CoSi2 (Fm-3m), unsupported 1.77-nm-thick nanosheet with (100) faces, made, 13-atomic-layer slab, Si termination on both surfaces, 300 K, current ∥ [011] by DFT-r2SCAN (remark: not checked against measurements) → Sharvin conductance per unit width with EF shifted by -0.2 eV 19.0 G₀/nm, Sharvin conductance per unit width with EF shifted by -0.1 eV 19.5 G₀/nm, Sharvin conductance per unit width with EF shifted by +0.1 eV 18.0 G₀/nm, Sharvin conductance per unit width with EF shifted by +0.2 eV 16.6 G₀/nm
bare (110) face of tungsten, Mo(CO)6 adsorbed on a full inhibitor layer of 1-hexyne (bound by BuCCH → C6H9* + ½ H2; 5.4 per nm²), 1.48 nm² surface unit cell by transition-state theory on optB88-vdW//r²SCAN+rVV10 (remark: not checked against measurements; with estimated vibrations) → lg(k_des/s⁻¹), molecular desorption, T = 150 °C 10.7, lg(k_des/s⁻¹), molecular desorption, T = 250 °C 11.8, lg(k_des/s⁻¹), molecular desorption, T = 350 °C 12.5
α-quartz SiO2 (P3221), Mg_i defect by DD-RSH-CAM → distance between Mg and its nearest neighbor O in the +2 charge state 1.97 angstrom, distance between Mg and its nearest neighbor O in the 0 charge state 1.80 angstrom
Ta(HI)(NH)I2 adsorbed on the N-terminated (10-11) surface of ε-TaN by rev-vdW-DF2 (remark: some starts fell apart, so it may be short-lived) → intramolecular Ta–N bond length of the adsorbed species 2.20 angstrom, intramolecular N–H bond length of the adsorbed species 1.04 angstrom
coherently strained Pt film on a WS2 monolayer by rev-vdW-DF2 (remark: the same calculation in r2SCAN+rVV10 missed its lab check on wetting; the program warned about an electronic state) → binding energy per atom of the first monolayer relative to free atoms (positive = bound) 3.98 eV
Ga2O3 in the amorphous state, Ga atom (bonded to 4 O; 3.69 Å from the defect) at an O vacancy holding one H (charge -1; as H on metal; the missing O was bonded to 3 Ga; nearest metals Ga at 1.1 Å, Ga at 1.6 Å, Ga at 2.5 Å, Ga at 3.1 Å and Ga at 3.4 Å) by DFT-r2SCAN (remark: not checked against measurements; a learned potential made the glass; metals trap two of the electrons, and in HSE06 such forms are almost never as stable as charge +1; without the cell's charged background, about 0.2 eV higher per unit of positive charge; with the core hole its sign may differ) → initial-state Ga 1s core-level binding energy shift relative to the Ga average in the defect-free film 0.21 eV, initial-state ΔBE(Ga 1s) vs. the same atom without the defect 0.02 eV
gaseous ZnEt(NHMe), name: ethyl(methylamido)zinc by ωB97M-V//ωB97X-D3(BJ) → E(cation, optimized) − E(cation, neutral geometry) -0.22 eV
amorphous HfO2 film on a monolayer of WSe2, O atom (bonded to 4 Hf at 2.09 to 2.44 Å; 3.0 Å into the amorphous HfO2 from the interface) in a stack by r²SCAN ΔSCF on HSE06+D3(BJ) geometries (remark: atoms' shifts narrowly missed their lab check; one small model of the interface) → oxygen 1s binding energy minus its average over the interior of the amorphous HfO2 layer -0.15 eV
amorphous Ga-Zn oxide (Ga:Zn = 1:5), O atom (bonded to 1 Ga and 2 Zn; 3.58 Å from the defect) at interstitial H (charge -1; as a hydroxyl; nearest metals Ga at 2.4 Å, Zn at 2.5 Å, Zn at 2.5 Å, Zn at 2.6 Å and Zn at 3.0 Å) by DFT-r2SCAN (remark: such values missed their lab check; a learned potential made the glass; it may ionize in a larger cell; metals trap two of the electrons, and in HSE06 such forms are almost never as stable as charge +1; includes a lasting rearrangement of the glass) → C_Q (e²qQ/h) of ¹⁷O 5.15 MHz, quadrupolar asymmetry 0.27
amorphous InGaZnO4 with a surface OH density of 6.9 nm⁻², Cl atom (bonded to Ga of the surface) of reacted MoO2Cl2 (split into ClMoO2 (on O) and Cl (on Ga)), at a coverage of 0.86/nm² by PBEsol ΔSCF on r²SCAN+rVV10 geometries (remark: its lab check passed, but had no case like this; one small patch, and a learned potential made the glass; the surface is metastable, as it has a lower form; other products may be lower) → binding energy Eb of the chlorine 2p3/2 level with respect to the vacuum level of the surface without adsorbates (calibrated to one measured line) 203.44 eV
gaseous Ti(NMe2)2⁻, doublet, anion of: bis(dimethylamido)titanium by ωB97X-D3(BJ) → central atom–ligand distance d(Ti–N) 1.960 angstrom, N–Ti–N angle 128 deg
neutral Na atom interacting with a neutral Ni atom in vacuum, lowest-energy electronic solution found, vs. two non-interacting atoms by scalar-relativistic r²SCAN (remark: not checked against measurements) → interatomic potential energy U(r) at r = 0.45 Å 822.4 eV, interatomic potential energy U(r) at r = 0.5 Å 599.0 eV, interatomic potential energy U(r) at r = 0.6 Å 339.9 eV, interatomic potential energy U(r) at r = 0.7 Å 206.0 eV, interatomic potential energy U(r) at r = 0.8 Å 127.4 eV, interatomic potential energy U(r) at r = 0.9 Å 77.91 eV
HfSiO4 (I41/amd), N on O's site, charge +2, spin 1/2, about C1 symmetry, nucleus: N with 1 O at 1.41 Å, 1 Si at 1.84 Å and 1 Hf at 2.19 Å, part of the defect and with the most spin by DD-PBE0 on HSE06 geometries (remark: a lower, rearranged state exists) → isotropic ¹⁴N hfcc 39.7 MHz, ¹⁴N anisotropic hyperfine constant b (A∥ = a + 2b) 42.8 MHz, ¹⁴N nuclear quadrupole coupling constant -6.65 MHz, net spin within the atom's Voronoi cell 0.809 electrons
gas-phase abstraction Ti(N(CH3)2)4 + OH → Ti(CH3NCH2)(N(CH3)2)3 + H2O by r²SCAN-D4//ωB97X-D3(BJ) (remark: the same calculation in ωB97M-V missed its lab check on transition metals' reaction enthalpies) → enthalpy of reaction at 298 K -119.4 kJ mol⁻¹
gas-phase ion-pair formation e⁻ + Me2C=CH2 → CH3CCH2⁺ + CH3⁻ + e⁻, parent molecule: isobutene by r²SCAN-D4//ωB97X-D3(BJ) (remark: not checked against measurements) → 0 K thermochemical threshold energy 11.48 eV
NiSi2 (Fm-3m), unsupported 1.71-nm-thick nanosheet with (110) faces, made, 9 atomic layers thick, [001] transport direction, T = 300 K by RPBE on rescaled r²SCAN geometries (remark: not checked against measurements) → Sharvin conductance per unit width with EF shifted by -0.2 eV 9.44 G₀/nm, Sharvin conductance per unit width with EF shifted by -0.1 eV 10.7 G₀/nm, Sharvin conductance per unit width with EF shifted by +0.1 eV 12.7 G₀/nm, Sharvin conductance per unit width with EF shifted by +0.2 eV 13.3 G₀/nm
P on Si's site with added H near the interface of HfO2/SiO2 on Si0.75Ge0.25(001) strained to Si, 3.1 Å into the Si0.75Ge0.25 from interface 1, its upper (001) face against SiO2 by DFT-r2SCAN (remark: one site in one model; one charge is only metastable; the passivant doesn't stay bonded at the defect; the same calculation in HSE06 missed its lab check) → (+2/0) charge transition level above the VBM of Si0.75Ge0.25 -0.36 eV
polar orthorhombic (Pca21) HfO2, (001) film at -3% biaxial strain, lowest unconstrained path found for polarization reversal in 32 formula units by DFT-r2SCAN (remark: not checked against measurements; the path passes a structure below both polar states) → polarisation switching barrier 30.5 meV per formula unit
F_O defect in a-In-Ga-Zn-O with a cation ratio of In:Ga:Zn = 1:4:1, on a threefold O site with Ga (1.87, 2.10 Å) and In (2.18 Å) neighbors in the defect-free host, Fermi energy at the conduction band edge, with respect to ½F2 and ½O2 by DD-PBE0 (remark: a learned potential made the glass; not checked against measurements; one site in one model) → defect formation energy E^f[X^q] for q = +1 -0.99 eV, defect formation energy E^f[X^q] for q = -1 -0.02 eV
Al(CH2CHCH2)(N(CH3)2) adsorbed on Al/Rh-terminated RhAl(110) by RPBE//rev-vdW-DF2 (remark: the same calculation in rev-vdW-DF2 missed its lab check) → reaction energy to form it from solid aluminum and gaseous CH4, NH3 and H2 4.47 eV
C dangling bond (backed by three Si, a C adatom on the hollow site) near the interface of SiO2 on the polar faces of 4H-SiC (model 4), 0.5 Å into the amorphous SiO2 from interface 1, the Si face, (0001), of 4H-SiC against SiO2, total charge 0, reaction: C• + H2 → C-H + H by r²SCAN+rVV10 (remark: one path at one site in one model; the released atom ends up bonded, not free; the same calculation in HSE06 missed its lab check) → forward reaction barrier 0.44 eV, reverse energy barrier 2.64 eV, ΔE_rxn -2.21 eV
a rearranged form of hydroxylated hexagonal La2O3(0001), with OH, after adsorbing 0.8 HF per nm², 1.20 nm² cell by HSE06//r²SCAN+rVV10 (remark: a rebuilt layer, which a real surface needn't reach) → shift of the vacuum level from the unmodified surface, relative to the potential deep in the slab 0.08 eV
transition state of the gas-phase ligand exchange Rh(acac)(cod) + AlH3 → RhH(cod) + AlH2(acac), singlet path, step 2 of 2; acac: acetylacetonate, cod: 1,5-cyclooctadiene by ωB97X-D3(BJ) → Rh-O internuclear distance for the bond broken in going from reactants to products 2.10 angstrom, MBO of the Rh–O bond that breaks in the reaction 0.11, Al-H internuclear distance for the bond broken in going from reactants to products 1.78 angstrom, MBO of the Al–H bond that breaks in the reaction 0.45, r_Rh–H (bond formed during the reaction) 1.67 angstrom, Rh-H MBO (bond formed on reaction) 0.51
the gas-phase dissociative electron attachment e⁻ + MnI(CO)2 → MnI(CO)⁻ + CO by r²SCAN-D4//ωB97X-D3(BJ) (remark: not checked against measurements) → 0 K thermochemical threshold energy -0.72 eV
ZrN (Fm-3m), H at a vacancy trap on the Zr sublattice by RPBE on rescaled r²SCAN geometries (remark: not checked against measurements) → log10 of the vacancy concentration per host atom required to trap 50% of the H at 100 °C -10.5, log10 of the vacancy concentration per host atom required to trap 50% of the H at 400 °C -6.3, log10 of the vacancy concentration per host atom required to trap 50% of the H at 800 °C -4.4
gas-phase reaction GeMe2F2 → GeMeF2 + Me by a collision-limit estimate on CCSD(T)//PBE0-D3(BJ) (remark: not checked against measurements) → log10 of an upper bound on the high-pressure rate constant in s⁻¹ at 200 °C -20.0, log10 of an upper bound on the high-pressure rate constant in s⁻¹ at 300 °C -13.2, log10 of an upper bound on the high-pressure rate constant in s⁻¹ at 400 °C -8.5
polar Pca2₁ phase of ZrO2 with 6.25 cat.% Gd and compensating vacancies on 1.56% of O sites, (001) film, in-plane biaxial strain -1%, a single quasi-random Zr30Gd2O63 configuration by r²SCAN+rVV10 → unit-cell volume per cation site 33.94 Å^3, average anion off-centring along the polar direction, relative to the fluorite sites 0.264 angstrom, (σxx + σyy)/2 with z along the plane normal, tensile positive -4.5 GPa
wurtzite-structure ZnO with 66.7% of its cation sites occupied by Mg, relaxed lattice parameters and positions (zero stress), one Mg32Zn16O48 SQS, no configurational averaging by DFT-PBEsol (remark: not checked against measurements) → basal-plane static dielectric constant at fixed strain 6.68, static dielectric constant parallel to c at constant strain, ε∥^S 7.95
O at the Σ7 (321) symmetric tilt boundary with a [-111] tilt axis in fcc copper, interstitial site, solute coverage 1.05 atoms/nm² by DFT-r2SCAN → minimum O-Cu distance 1.97 angstrom, Bader charge of the O solute -1.10 e, increase in normal expansion over the pure, solute-free grain boundary 0.07 angstrom
OH-terminated amorphous Al2O3 (7.2 OH nm⁻²), reaction O-H* + MoO2Cl2 → O-MoO2Cl* + HCl at a full inhibitor layer of methanethiol (bound by MeSH + OH* → CH3S* + H2O; 4.5 per nm²), less one molecule per cell,, 1.11 nm² surface unit cell by HSE06-D3(BJ)//r²SCAN+rVV10 (remark: not checked against measurements; one patch of a glass that a learned potential made; the slab has a lower form) → reaction energy with the products still adsorbed, referenced to the separated reactants -1.03 eV
antipolar Pbca Hf0.5Zr0.5O2 co-doped with 6.25% Ga and 6.25% Sc on the cation sublattice and charge-compensated by 3.12% vacancies on the O sublattice, relaxed lattice parameters and positions (zero stress), one Hf14Zr14Ga2Sc2O62 SQS, no configurational averaging by r²SCAN+rVV10 → ECN(Sc) 6.0, mean Sc bond length 2.143 angstrom, ECN(O) 3.4, mean O bond length 2.121 angstrom
adsorbate-free Mo (110) facet, surface Mo atom (bonded to 10 Mo, and to C and Co of the adsorbate; 0.1 Å above the adsorbate-free surface's top heavy atom; one of 2 alike) beside intact adsorbed CoCp2, at a coverage of 0.89/nm² by PBEsol ΔSCF on r²SCAN+rVV10 geometries (remark: its lab check passed, but had no case like this; partly dissociated, with a bond stretched by over 18%) → Mo 3d5/2 core-level binding energy relative to EF (calibrated against one experimental peak) 227.87 eV, ΔBE(Mo 3d5/2) vs. the substrate peak -0.03 eV